{"compound": "Si(C2O4)(OH)4²⁻ (aq)", "system": "octahedral, singlet, ligand bound by 2 carboxyl O; ligand, in any protonation state: oxalate", "method": "B3LYP-D4/C-PCM with 12 explicit outer waters", "mean bond length from Si to the ligand's carboxyl O [Å]": 1.920, "mean bond length from Si to hydroxide [Å]": 1.745, "number of hydrogen bonds donated to the outer waters": 2, "number of hydrogen bonds accepted from the outer waters": 9}